Calculated properties

InGaS₂ (R3m, No. 160) / SevenNet-0+D3(BJ) (machine-learned potential) / mean atomic volume 23.8 Å3/atom
Mg₄Si₃GeN₈ (P1, No. 1) / r²SCAN / mean atomic volume 10.9 Å3/atom